LDA predicts that InSbNAs (space group R3m) has a volume per atom of 21.4 Å³ per atom.
PET-OMAD-S (machine-learned potential) gives MgZnSeTe (space group R3m) a bulk elastic modulus of 47 GPa.